Calculated properties

At the SevenNet-l3i5 (machine-learned potential) level, Ir_Co in tetragonal intermetallic TaCoCuAl (space group P4mm, No. 99) (substitution level 1/8) shows a substitution energy of -0.66 eV.
According to optB86b-vdW, W substituting for V in VRh3 (space group Pm-3m) (1 in 8) (remark: doubtful: it includes the strain energy of another functional's geometry) has a substitution energy of 0.49 eV.
According to r2SCAN meta-GGA, Sn_Ge (site 3 of 3) in orthorhombic Sr2Pt3ZnGe4 (strontium platinum zinc germanide) (space group C222, No. 21) (substitution level 1/12) has a substitution energy of -0.17 eV.
According to PET-OMat-S+D3(BJ) (machine-learned potential), Pb_In in monoclinic InLiSi2O6 (space group C2/c, No. 15) (substitution level 1/4) has a substitution energy of 2.55 eV.
According to PET-MAD-S 1.6 (machine-learned potential), Hf substituting for Ti in Zr3TiWSi3 (space group P-6c2) (1 in 4) has a substitution energy of 0.26 eV.
According to AM05, Li substituting for Pd in PdAl2 (space group Fm-3m) (1 in 8) (remark: doubtful: it includes the strain energy of another functional's geometry) has a substitution energy of 2.60 eV.
According to HSE06 hybrid DFT, Sn_Sb in orthorhombic chromium antimony triselenide (CrSbSe3) (space group Pnma, No. 62) (substitution level 1/8) (remark: doubtful: it includes the strain energy of another functional's geometry) has a substitution energy of 0.25 eV.
At the GAM level, Ta substituting for Nb (site 3 of 6) in Nb3S5 (space group P1) (1 in 12) (remark: doubtful: it includes the strain energy of another functional's geometry) shows a substitution energy of 0.20 eV.
At the DFT (PBEsol) level, Pd_Fe (next to 2 Fe and 6 Si) in trigonal diiron silicide (Fe2Si) (space group P-3m1, No. 164) (substitution level 1/24) shows a substitution energy of 0.59 eV.
At the PET-OMAD-S (machine-learned potential) level, Ir_Ag in L1₂-ordered AgPt3 (substitution level 1/8) shows a substitution energy of 0.03 eV.
According to r2SCAN meta-GGA, Cu substituting for Au (site 1 of 4) in Au4In3Sn3 (space group P3m1) (1 in 12) has a substitution energy of 0.55 eV.
At the PET-MAD-S 1.6 (machine-learned potential) level, B_Si (site 3 of 5) in monoclinic Ta3Si5C8 (space group Pm, No. 6) (substitution level 1/10) shows a substitution energy of 1.09 eV.
According to r2SCAN meta-GGA, Na_Ba (site 1 of 2) in rhombohedral KBa2TlI6 (potassium barium thallium iodide) (space group R3, No. 146) (substitution level 1/8) has a substitution energy of 3.94 eV.
According to DFT (PBEsol), In_Si in orthorhombic Nb4SiC2 (space group Cmcm, No. 63) (substitution level 1/6) has a substitution energy of 2.30 eV.
According to r²SCAN+SOC, Al_Sn (site 2 of 4) in monoclinic intermetallic La3Ru2Sn7 (space group P2/m, No. 10) (substitution level 1/14) (remark: doubtful: it includes the strain energy of another functional's geometry) has a substitution energy of 0.36 eV.
According to r2SCAN meta-GGA, N_O in rhombohedral NiTeO2 (space group R-3m, No. 166) (substitution level 1/16) (remark: doubtful) has a substitution energy of 3.56 eV.
According to SCAN, Al substituting for B in CaYB2O6 (space group R-3) (1 in 8) (remark: doubtful: it includes the strain energy of another functional's geometry) has a substitution energy of -0.28 eV.
According to r²SCAN+D3(BJ)-ATM, Hf_Nb in tetragonal intermetallic NbAu2 (space group I4/mmm, No. 139) (substitution level 1/9) has a substitution energy of -1.01 eV.
At the DFT-LDA level, Si_Ge in hexagonal Y5Ge3C (space group P63/mcm, No. 193) (substitution level 1/12) (remark: doubtful: it includes the strain energy of another functional's geometry) shows a substitution energy of 0.37 eV.
According to MS1, Cl_S in rhombohedral LaSAt (space group R-3m, No. 166) (substitution level 1/8) (remark: doubtful: it includes the strain energy of another functional's geometry) has a substitution energy of 0.77 eV.
At the DFT (PBEsol) level, Ce substituting for Sr in scheelite-type SrMoO4 (space group I41/a) (1 in 4) shows a substitution energy of 0.56 eV.
According to HSE06 hybrid DFT, Si_P in orthorhombic RbKAuP (rubidium potassium gold phosphide) (space group Ama2, No. 40) (substitution level 1/8) (remark: doubtful: it includes the strain energy of another functional's geometry) has a substitution energy of 1.72 eV.
At the r2SCAN meta-GGA level, P_O (next to 1 W) in hexagonal tungsten(VI) oxide (space group P63/mcm, No. 193) (substitution level 1/18) shows a substitution energy of 5.73 eV.
According to r2SCAN meta-GGA, Sn_Sb (site 1 of 3) in monoclinic Al2In2PSb3 (space group Pm, No. 6) (substitution level 1/12) (remark: doubtful) has a substitution energy of 0.85 eV.
At the DFT-LDA level, Sb substituting for Zr in monoclinic ZrO2 (space group P21/c) (1 in 16) (remark: doubtful: it includes the strain energy of another functional's geometry) shows a substitution energy of 8.22 eV.
According to MACE-MPA-0+D3(BJ) (machine-learned potential), Li_Zn (site 4 of 5) in monoclinic Zn5Mg3S5Se3 (space group Pm, No. 6) (substitution level 1/10) has a substitution energy of -0.08 eV.
According to PET-MAD-S 1.6 (machine-learned potential), Cl_S (next to 3 Al and 1 Zn) in cubic ZnAl5S8 (zinc aluminum sulfide) (space group F-43m, No. 216) (substitution level 1/32) has a substitution energy of 1.17 eV.
At the SevenNet-l3i5 (machine-learned potential) level, P substituting for O (site 5 of 8) in MgCdZn6O8 (space group Pm) (1 in 16) shows a substitution energy of 3.97 eV.
According to DFT (PBEsol), S_As (site 4 of 7) in monoclinic In8PAs7 (space group Cm, No. 8) (substitution level 1/21) (remark: doubtful) has a substitution energy of -0.28 eV.
According to r²SCAN+SOC, Ge substituting for Ga (site 1 of 3) in Sr2Pt3AuGa4 (space group C222) (1 in 12) has a substitution energy of 0.21 eV.
According to PET-OMat-S+D3(BJ) (machine-learned potential), B substituting for Zn in Cu2ZnSiSe4 (space group Pmn21) (1 in 4) has a substitution energy of 2.67 eV.
According to HSE06 hybrid DFT, Si_In in cubic Sc6In2O (scandium indium oxide) (space group Fm-3m, No. 225) (substitution level 1/8) has a substitution energy of 0.02 eV.